DFT results

| crystal | space group | system | functional | remark | result |
|---|---|---|---|---|---|
| TaW3S7Te | P3m1 | - | vdW-DF-C09 | doubtful: it includes the strain energy of another functional's geometry | E_form -1.05 eV per atom |
| Na2Se5 | C2/m | strained +2.25% in shear between [001] and [010] | HSE03 | - | calculated energy band gap 0.95 eV |
| C6H4BrNO3 | P21/c | at 3 GPa | r2SCAN+rVV10 | doubtful | hole effective mass (harmonic mean over directions) 1.212 m_e |
| PdAg4Zn4 | I4/mmm | - | r²SCAN | - | electronic DOS in a window of about ±0.2 eV centered on the Fermi energy 0.300 states/eV per atom; polycrystalline shear modulus in the Voigt-Reuss-Hill approximation 21.05 GPa; Young's modulus (Voigt–Reuss–Hill average) 59.45 GPa; elastic stiffness coefficient c11 142.5 GPa; elastic stiffness coefficient c12 86.81 GPa; elastic stiffness coefficient c13 110.8 GPa |